First-principles data

Tl₃Bi₂Cl₉ (P321)
functional: r2SCAN+rVV10
Cl 3p orbital occupancy per atom: 5.4
normalized first moment of the occupied Cl 3p projected density of states about the VBM: -2.04 eV